- tetragonal MgS (space group No. 136), biaxially strained by +1% in the (110) plane: HLE16 calculated band gap 5.0 eV
- trigonal BaCa2SrTaNbO9 (space group No. 156): HSE06 calculated band gap 4.7 eV